{"compound": "isolated neutral Sr–Rh atom pair", "system": "collision: head-on, energy: CM frame, electronic state: lowest found", "method": "scalar-relativistic PBE0", "remark": "not checked against measurements", "distance of closest approach (at 1 eV) [Å]": 1.783, "distance of closest approach (at 3 eV) [Å]": 1.702, "distance of closest approach (at 10 eV) [Å]": 1.554, "distance of closest approach (at 30 eV) [Å]": 1.365, "distance of closest approach (at 100 eV) [Å]": 1.126, "distance of closest approach (at 300 eV) [Å]": 0.906}
{"compound": "isolated neutral Cl–Sr atom pair", "system": "collision: head-on, energy: CM frame, electronic state: lowest found", "method": "scalar-relativistic MP2", "remark": "not checked against measurements", "distance of closest approach (at 1 eV) [Å]": 1.887, "distance of closest approach (at 3 eV) [Å]": 1.811, "distance of closest approach (at 10 eV) [Å]": 1.635, "distance of closest approach (at 30 eV) [Å]": 1.384, "distance of closest approach (at 100 eV) [Å]": 1.067, "distance of closest approach (at 300 eV) [Å]": 0.795}
{"compound": "an isolated pair of neutral Cr and Te atoms", "system": "lowest electronic state found, head-on collision, by centre-of-mass energy", "method": "scalar-relativistic r2SCAN", "remark": "not checked against measurements", "distance of closest approach (at 1000 eV) [Å]": 0.615, "distance of closest approach (at 3000 eV) [Å]": 0.4356}
{"compound": "isolated neutral As–Se atom pair", "system": "collision: head-on, energy: CM frame, electronic state: lowest found", "method": "scalar-relativistic PBE0", "remark": "not checked against measurements", "distance of closest approach (at 1 eV) [Å]": 1.706, "distance of closest approach (at 3 eV) [Å]": 1.646, "distance of closest approach (at 10 eV) [Å]": 1.510, "distance of closest approach (at 30 eV) [Å]": 1.315, "distance of closest approach (at 100 eV) [Å]": 1.049, "distance of closest approach (at 300 eV) [Å]": 0.816}
{"compound": "isolated neutral Kr–Au atom pair", "system": "collision: head-on, energy: CM frame, electronic state: lowest found", "method": "scalar-relativistic r2SCAN", "remark": "not checked against measurements", "distance of closest approach (at 1000 eV) [Å]": 0.707, "distance of closest approach (at 3000 eV) [Å]": 0.517}
{"compound": "isolated neutral B–O atom pair", "system": "collision: head-on, energy: CM frame, electronic state: lowest found", "method": "scalar-relativistic r2SCAN", "remark": "not checked against measurements", "distance of closest approach (at 1000 eV) [Å]": 0.1994, "distance of closest approach (at 3000 eV) [Å]": 0.1053}
{"compound": "isolated neutral Ca–Rh atom pair", "system": "collision: head-on, energy: CM frame, electronic state: lowest found", "method": "scalar-relativistic LDA", "remark": "not checked against measurements", "distance of closest approach (at 1 eV) [Å]": 1.565, "distance of closest approach (at 3 eV) [Å]": 1.516, "distance of closest approach (at 10 eV) [Å]": 1.402, "distance of closest approach (at 30 eV) [Å]": 1.237, "distance of closest approach (at 100 eV) [Å]": 1.009, "distance of closest approach (at 300 eV) [Å]": 0.800}
{"compound": "isolated neutral Ru–Pb atom pair", "system": "collision: head-on, energy: CM frame, electronic state: lowest found", "method": "scalar-relativistic LDA", "remark": "not checked against measurements; lacks spin-orbit coupling, which matters here", "distance of closest approach (at 1 eV) [Å]": 1.917, "distance of closest approach (at 3 eV) [Å]": 1.857, "distance of closest approach (at 10 eV) [Å]": 1.715, "distance of closest approach (at 30 eV) [Å]": 1.514, "distance of closest approach (at 100 eV) [Å]": 1.249}